Calculated properties

ScRh3 on BeTe(110) by DFT (r2SCAN) -> interface energy -0.14 J/m²
Y5Si3/GaAs (001) interface by DFT (r2SCAN) -> interface energy -0.81 J/m²
Ti2AlN/AlN (10-10) interface by DFT (r2SCAN) -> interface energy 0.14 J/m²
ScCo/F-terminated diamond (110) interface by DFT (r2SCAN) -> interface energy -9.81 J/m²
Ti5Sn3/ZnS (001) interface by DFT (r2SCAN) -> interface energy -0.18 J/m²
NiGe/GaN (000-1) interface by DFT (r2SCAN) -> interface energy 1.74 J/m²
YB2 on α-Ga2O3(0001) by DFT (r2SCAN) -> interface energy -3.02 J/m²
YSi/Si (111) interface, with interfacial Sb by DFT (r2SCAN) -> interface energy 0.83 J/m²
Ni3B/CdZnTe2 (110) interface by DFT (r2SCAN) -> interface energy 1.48 J/m²
Bi/c-BN (001) interface by DFT (r2SCAN) -> interface energy 5.19 J/m²
Sr/Cd2SeTe (110) interface by DFT (r2SCAN) -> interface energy -4.01 J/m²
TiC/AlGaN2 (000-1) interface by DFT (r2SCAN) -> interface energy -1.23 J/m²
LaSi on Si(001), with segregated N by DFT (r2SCAN) -> interface energy 0.32 J/m²
YRh5/N-terminated diamond (001) interface by DFT (r2SCAN) -> interface energy 2.87 J/m²
YPb3/Ga2AsP (110) interface by DFT (r2SCAN) -> interface energy -0.06 J/m²
LaRu2 on AlGaAs2(001) by DFT (r2SCAN) -> interface energy -1.25 J/m²
YSb/6H-SiC (0001) interface by DFT (r2SCAN) -> interface energy 1.75 J/m²
α-FeSi2/InGaAs2 (001) interface by DFT (r2SCAN) -> interface energy 2.07 J/m²
IrSi on Si(001), with segregated H by DFT (r2SCAN) -> interface energy 1.23 J/m²
Rh2P/AlAs (001) interface by DFT (r2SCAN) -> interface energy 0.97 J/m²
MoSi2/BeTe (001) interface by DFT (r2SCAN) -> interface energy 2.32 J/m²
Re2P/ZnO (10-10) interface by DFT (r2SCAN) -> interface energy 1.55 J/m²
V3Sn/GaN (10-10) interface by DFT (r2SCAN) -> interface energy 1.32 J/m²
TaIr/AlGaAs2 (001) interface by DFT (r2SCAN) -> interface energy 1.31 J/m²